Simulation summary

| formula | space group | system | method | D(E) averaged from about 0.4 eV below to about 0.4 eV above EF [states/eV per atom] |
|---|---|---|---|---|
| Au2In3Sn | No. 166 | ordered, space group R-3m, 25% unlike pairs | r²SCAN+SOC | 0.325 |